Simulation summary

1. atomic F adsorbed on Al-terminated Al3Ta(110) precovered with 17.2 F per nm², 1.4 nm² cell: rev-vdW-DF2 (remark: the surface itself rearranges; the layer rearranges into a lower form than its reference; the layer has a lower arrangement that the search missed; may include a further rebuilding of the surface; the layer is metastable) work function change upon adsorption, ΔΦ 0.14 eV, maximum harmonic vibrational wavenumber of the adsorbate 426 cm⁻¹